* the reaction Cu(hfac)2* + H* → Cu(hfac)* + Hhfac* on Al-terminated θ-CuAl2(001) precovered with 10.9 H per nm², 1.83 nm² cell, Hhfac: hexafluoroacetylacetone (enol), hfac: hexafluoroacetylacetonate: optB88-vdW//rev-vdW-DF2 (remark: the same calculation in rev-vdW-DF2 missed its lab check on clean surfaces' barriers; the surface itself rearranges; the layer rearranges into a higher form than its reference, and a lower one may exist; only an estimate, as no saddle converged; the clean surface's cell may differ in width; it binds differently on the clean surface) change in transition-state energy from the clean surface, with both energies relative to the gas 1.17 eV
* amorphous HfO$_2$ film on amorphous InGaZnO$_4$, O atom (bonded to 3 Hf at 2.09 to 2.22 Å and 1 Zn at 2.17 Å; 1.5 Å into the amorphous HfO2 from the interface) in a stack: PBEsol ΔSCF on HSE06 geometries (remark: atoms' shifts narrowly missed their lab check; one small model of the interface) O 1s binding energy shift relative to the average inside the amorphous HfO$_2$ 0.37 eV, O 1s XPS shift (initial-state part, referenced to the average peak position inside the amorphous HfO$_2$ film) 0.41 eV, final-state contribution to the O 1s core-level shift relative to the mean line inside the amorphous HfO$_2$ -0.04 eV
* Si-C bond cleavage of the SiF$_3$-C$_6$H$_5$ cluster by the OH⁻ anion in aqueous solution (pristine or plasma-exposed low-k film model), 3 added explicit waters, c(etchant) = 1 mol/L, along the associative path: r²SCAN-D4/SMD//B3LYP-D4 (remark: this method missed its lab check; no saddle was found, so a constrained structure stands in for it) relative Gibbs energy of TS1 (Si-O bond forming and H transfer, 25 °C, separated reactants taken as zero) 29.1 kJ/mol
* zinc-blende GaAs [F-43m], F on As's site, net spin 1 μB at charge +1 and 0 μB at charge 0: DD-r²SCAN (remark: one charge is never the lowest (negative U); it has rearranged away from the named sites; from an extrapolated curve; such values missed their lab check) reorganisation energy λ for q = +1, starting at the q = 0 equilibrium geometry 0.69 eV
* wurtzite ZnO, Os incorporated on the Zn sublattice, charge +1, spin 3/2, about Cs symmetry, nucleus: O with 3 Zn at 2.00 to 2.03 Å and 1 Os at 2.09 Å, 2.09 Å from the atom with the most spin: DFT-HSE06 (remark: the ground state is unsure) principal component of A(¹⁷O) with the smallest absolute value 2.02 MHz, principal component of A(¹⁷O) with the second-largest magnitude 3.28 MHz, largest-magnitude principal value of the ¹⁷O hyperfine tensor -4.87 MHz, A$_{iso}$^core(¹⁷O) 0.94 MHz
* wurtzite AlN [P63mc], Fe on Al's site, charge -1, spin 2, about Cs symmetry, nucleus: Al with 4 N at 1.84 to 1.91 Å, 3.09 Å from the atom with the most spin: PBEsol on HSE06 geometries (remark: not a gapped ground state in this method) aluminum-27 nuclear quadrupole coupling eQV_zz/h -4.16 MHz, spin-up minus spin-down electron count in the atom's Voronoi cell 0.007 electrons
* p(2×2)-reconstructed Si(100) slab (initially adsorbate-free, tilted dimers) with H added at a surface density of 3.4 nm⁻², recoil ejection of H from the surface, T = 0 K, cell area A = 1.18 nm², outward recoil ⊥ surface, outermost H bound to 1 surface Si: DFT-r2SCAN (remark: this method missed its lab check on differences between elements' cohesive energies) E$_{removal}$ (neutral H to infinite separation, unrelaxed) 3.50 eV
* F⁻ attack on a SiF$_3$-OSi(OH)$_3$ cluster representing SiO$_2$ with Si–O bond rupture in aqueous medium, no additional explicit H2O molecules, 1 mol/L etchant, associative route: DLPNO-CCSD(T)/CBS//B3LYP-D4 plus ωB97M-V/SMD solvation (remark: this method missed its lab check; rough, as its top isn't a saddle; with so few waters the barrier may be far off) largest free energy barrier at 25 °C measured from the reactants or any preceding minimum 137.2 kJ/mol, decadic logarithm of the Eyring–Polanyi rate per bond in s⁻¹ at 25 °C with etchant at 1 mol dm⁻³ -11.2
* alpha-GaN, Cd–vacancy complex (Cd$_{\mathrm{Ga}}$–V$_{\mathrm{Ga}}$), spin magnetic moments of 2 and 1 μB in charge states +2 and +1, respectively: HISS (remark: the same atoms are lower as another defect; such values missed their lab check) vertical emission energy for recombination of a conduction band electron with the defect in charge state +2 2.30 eV, vertical absorption energy for exciting an electron from the defect at charge +1 to the conduction band 3.83 eV, vertical PL energy, valence band hole captured by the defect at q = +1 0.23 eV, vertical optical transition energy for hole ionization at q = +2 1.76 eV
* amorphous indium zinc oxide with an atomic In:Zn ratio of 1:3, Zn atom (neighbours O at 1.94, 1.97 and 2.20 Å; H at 1.61 Å; nearest metal Zn at 2.76 Å; 1.61 Å from the defect) at interstitial H (charge -1; as H on metal; nearest metals Zn at 1.6 Å, In at 1.9 Å, Zn at 2.7 Å, Zn at 3.0 Å and Zn at 3.1 Å): HSE06 on r²SCAN geometries (remark: such values missed their lab check; a learned potential made the glass; usually not the lowest form at this charge) ⁶⁷Zn NMR quadrupolar coupling parameter C_Q 28.3 MHz, asymmetry parameter η of the electric field gradient tensor 0.32
* amorphous gallium zinc oxide with an atomic Ga:Zn ratio of 5:1, Ga atom (bonded to 5 O; 3.39 Å from the defect) at an O vacancy with one H 2.1 Å away (charge -1; as H on metal; the missing O was bonded to 3 Ga; the metals nearest to the vacant site are Ga at 1.5 Å, Ga at 1.6 Å, Ga at 2.1 Å, Ga at 3.2 Å and Zn at 3.3 Å): HSE06 on r²SCAN geometries (remark: such values missed their lab check; a learned potential made the glass; metals trap two of the electrons) NQCC C_Q for Ga-71 27.3 MHz
* TiO$_2$ (anatase, 16 f.u.) with Ti partially replaced by 1 Ga and 1 P, lowest-energy config. found, stress σ = 0: HSE06 on r²SCAN+rVV10 geometries (remark: the same calculation in r2SCAN+rVV10 missed its lab check; the rutile cell can't hold a distortion that may lower it; these methods wrongly put other TiO2 phases below rutile) total-energy difference (this phase minus rutile) -82.2 meV per formula unit
* silicon vacancy (V_Si) near the interface of SiO$_2$ with (110)-oriented Si$_{0.75}$Ge$_{0.25}$ coherently strained to silicon, 0.8 Å deep on the Si$_{0.75}$Ge$_{0.25}$ side of interface 1, 1 O + 3 Si nearest neighbours, E$_F$ = E$_{VBM}$(Si$_{0.75}$Ge$_{0.25}$), referenced to elemental Si: DFT-r2SCAN (remark: one site in one model; includes a wider rearrangement of the stack; not checked against measurements) E$_f$ (q = +1) 2.46 eV, E$_f$ (q = -1) 2.47 eV, E$_f$ (q = -2) 3.37 eV
* ordered Hf$_{0.5}$Zr$_{0.5}$O$_2$ [No. 7], Au incorporated on the Hf sublattice, spin magnetic moments of 1 and 0 μB in charge states 0 and -1, respectively: DD-r²SCAN (remark: the host also self-traps holes; such values missed their lab check) vertical PL energy, valence band hole captured by the defect at q = -1 0.69 eV, vertical optical transition energy for hole ionization at q = 0 3.03 eV
* baddeleyite (ZrO$_2$), Tc incorporated on the Zr sublattice, charge +2, spin 1/2, about C1 symmetry, nucleus: Zr with 7 O at 2.04 to 2.27 Å, 3.44 Å from the atom with the most spin: PBEsol on HSE06 geometries (remark: not checked against measurements) C$_Q$(⁹¹Zr) -31.7 MHz
* La,Cl-codoped polar orthorhombic Hf$_{0.5}$Zr$_{0.5}$O$_2$ (Pca2₁) with La on 6.25% of cation sites and Cl on 3.12% of anion sites, unstressed, one Hf$_{15}$Zr$_{15}$La$_2$O$_{62}$Cl$_2$ special quasi-random structure, single-domain, long axis labelled 1, positive 3 along the polarization relative to the fluorite parent phase: DFT-HSE06 (remark: not checked against measurements) piezoelectric charge coefficient (d33) -2.0 pm/V, piezoelectric charge coefficient (d31) -4.8 pm/V, piezoelectric charge coefficient (d32) -3.3 pm/V, piezoelectric charge coefficient (d15) -4.3 pm/V, piezoelectric charge coefficient (d24) 7.6 pm/V, d33,f piezo coefficient of a clamped thin film (c-axis direction) -4.15 pm/V
* reaction Ni(Me-amd)2* → Ni(Me-amd)* + Me-amd* on Al/Ni-terminated NiAl(110) precovered with 11.0 H per nm², 1.64 nm² cell, Me-amd: N,N'-dimethylacetamidinate: r²SCAN+rVV10//rev-vdW-DF2 (remark: the same calculation in rev-vdW-DF2 missed its lab check on clean surfaces' barriers; the barrier may be far too high, as the path may not begin at the reactant's lowest pose) activation energy from the adsorbed reactant 1.22 eV, transition-state energy relative to the gas-phase reactant -2.20 eV
* bare InAs(110) surface, C atom (in C2H5; bonded to 2 H and C, and to In of the surface) of the adsorbed product of the step ZnEt2 → ZnEt* + Et*, surface concentration Γ = 0.64 nm⁻²: HSE06 ΔSCF on r²SCAN+rVV10 geometries (remark: not checked against measurements; the product may have lower forms) C 1s chemical shift with respect to C bonded to 3 H and C in diethylzinc vapor -2.41 eV
* near-interfacial V_Si center in a Si$_4$O$_5$N$_2$-on-Si(001) stack, 7.7 Å inside the Si as measured from interface 1, site with 4 bonds to Si, E$_F$ = 0 (VBM of Si), relative to elemental Si: DFT-r2SCAN (remark: one site in one model; a nearby site is lower; a lower state of another sort isn't counted; not checked against measurements) E$_f$ (q = +1) 3.86 eV
* elementary step NH$_3$* → NH$_2$* + H* on CH$_2$CHCH$_2$-covered Ir(211) with 1.8 preadsorbed CH$_2$CHCH$_2$ per nm², surface cell area 1.09 nm²: optB88-vdW//rev-vdW-DF2 (remark: the same calculation in rev-vdW-DF2 missed its lab check on clean surfaces' barriers) activation energy from the adsorbed reactant 0.95 eV, reverse reaction barrier with respect to separately adsorbed products 1.62 eV, change in transition-state energy from the clean surface, with both energies relative to the gas 0.28 eV
* the aqueous conversion of [WOF3(OH)(H2O)]⁻ (distorted octahedral, doublet) to [WOF3(OH)]⁻ (trigonal bipyramidal, doublet), balanced by liquid water: LC-ωPBE-D3(BJ)/SMD//B3LYP-D4 with no outer waters (remark: not checked against measurements) standard Gibbs free energy change at 25 °C 1.4 kJ/mol
* beta-Si$_3$N$_4$, B–C complex (B$_{\mathrm{Si}}$–C$_{\mathrm{Si}}$), spin magnetic moments of 1 and 0 μB in charge states 0 and -1, respectively, metastable in charge state 0: DFT-HSE06 (remark: the pair isn't bound at some charges; from an extrapolated curve; such values missed their lab check) reorganisation energy λ for q = 0, starting at the q = -1 equilibrium geometry 0.67 eV, Huang-Rhys parameter for charge state 0, from the relaxed geometry of charge state -1 9.5
* 4H-SiC, S–vacancy complex (S$_{\mathrm{C}}$–V$_{\mathrm{Si}}$), 4H polytype, charge 0, spin 1, on the hexagonal site of C and the hexagonal site of Si, about Cs symmetry, nucleus: C with 3 Si at 1.82 Å, 3.33 Å from the atom with the most spin: DD-PBE0 on HSE06 geometries carbon-13 contact hyperfine coupling 48.8 MHz, ¹³C anisotropic hyperfine parameter b (A∥ = a + 2b) 19.5 MHz, spin-up minus spin-down electron count in the atom's Voronoi cell 0.441 electrons
* gaseous NbS, name: niobium monosulfide: binary-encounter-Bethe (BEB) theory on G0W0 levels//ωB97X-D3(BJ) (remark: not checked against measurements) 50 eV total electron ionisation (EI) cross-section 11.6 Å², 70 eV total electron ionisation (EI) cross-section 11.4 Å², 100 eV total electron ionisation (EI) cross-section 10.4 Å², 200 eV total electron ionisation (EI) cross-section 7.73 Å², 500 eV total electron ionisation (EI) cross-section 4.32 Å², 1000 eV total electron ionisation (EI) cross-section 2.57 Å²
* amorphous SiO$_2$ with an OH coverage of 4.1 nm⁻², etch step (*O)3Si(OH) + HF(g) → (*O)3SiF + H2O(g) (HF replacing OH), initial Si site coordination: 4 O at 1.60/1.63/1.64/1.64 Å, A$_{cell}$ = 1.45 nm²: transition-state theory on r²SCAN+rVV10 (remark: this method missed its lab check on barriers; one patch of a glass that a learned potential made; one site of one small amorphous model; the surface is metastable, as it has a lower form) log10 k (k in s⁻¹) at 25 °C, starting from the adsorbed state -9.0, log10 k (k in s⁻¹) at 250 °C, starting from the adsorbed state 0.1, log10 k (k in s⁻¹) at 600 °C, starting from the adsorbed state 4.9
* p(2×2)-reconstructed Ge(100) slab (initially adsorbate-free, tilted dimers) with Cl added at a surface density of 9.4 nm⁻², recoil ejection of GeCl3 from the surface, outward momentum normal to the surface imparted to the entire GeCl$_3$ moiety, attached via 1 Ge–Ge bond with its Ge lying 1.39 Å beneath the topmost atom, 1.28 nm² simulation cell, 0 K: DFT-r2SCAN (remark: Bader's method divides the host's own bonds unreliably) Bader effective charge of the struck germanium atom before momentum transfer 1.34 e, mean partial charge from Bader analysis on the germanium attached to it before momentum transfer 0.08 e
* Al$_3$Ru$_2$ [No. 139], Zn incorporated on the Ru sublattice, rich limits from the elemental reference phases or the onset of spontaneous vacancy formation, neglecting secondary compound phases: RPBE on r²SCAN geometries (remark: not checked against measurements) solution energy of Zn under Ru-rich conditions, relative to bulk Zn 1.58 eV, solution energy of Zn under Al-rich conditions, relative to bulk Zn -0.11 eV
* TiRu [No. 221], Be impurity, rich limits from the elemental reference phases or the onset of spontaneous vacancy formation, neglecting secondary compound phases: optB86b-vdW on r²SCAN geometries (remark: the same calculation in r2SCAN missed its lab check; this route is in doubt) equilibrium E$_a$ for Ru-vacancy-assisted diffusion from the ground-state site, Ru-rich 8.59 eV, activation energy for Ru-vacancy-mediated diffusion at equilibrium under Ti-rich conditions, referenced to the most stable site 4.90 eV
* initially bare WO$_3$(001) (monoclinic phase) + 0.9 HF/nm² adsorbed, 1.08 nm² surface cell: rev-vdW-DF2//r²SCAN+rVV10 shift of the vacuum level from the unmodified surface, relative to the potential deep in the slab -0.01 eV
* amorphous Ta2O5 with 4.7 OH per nm², N atom (in C4H14N2OZr; bonded to H, 2 C and Zr; donating an H bond to O) of the adsorbed product of the step O-Zr(NMe2)3* + H2O → O-Zr(NMe2)2(OH)* + HNMe2 (earlier: Zr(NMe2)4 binds at O-H and loses NMe2 as HNMe2), coverage 0.79 per nm²: r²SCAN+rVV10 (remark: one small patch, and a learned potential made the glass; the surface is metastable, as it has a lower form; one NMe2 had taken a further hydrogen beforehand, which the equation doesn't show; the product may have lower forms) d_N-H 1.03 Å, d_N-C 1.48 Å, d_N-Zr 2.35 Å, d(H···O) of the donated H-bond 2.00 Å, vertical offset Δz from the highest non-H atom of the pre-adsorption surface 0.4 Å
* substrate-free HfO$_2$ film 3 cation layers thick, cut parallel to the (100) plane of the tetragonal P42/nmc crystal, indices defined for lattice constants 3.6, 3.6, 5.2 Å, nothing adsorbed: r²SCAN+rVV10 (remark: not checked against measurements; the film left that phase as it relaxed, and what it became depends on the search) distance between cation planes 1 and 2, counting from the side with the higher vacuum potential 1.584 Å, distance between cation planes 2 and 3, counting from the side with the higher vacuum potential 1.719 Å
* TaN [No. 189], Ru incorporated on the Ta sublattice, lowest-energy inequivalent site, rich limits bounded by the elemental phases or spontaneous vacancy formation, competing compounds not considered: RPBE on r²SCAN geometries (remark: not checked against measurements; may not be converged with the cell's size) solution energy of Ru under Ta-rich conditions, relative to bulk Ru 3.06 eV, solution energy of Ru under N-rich conditions, relative to bulk Ru 1.09 eV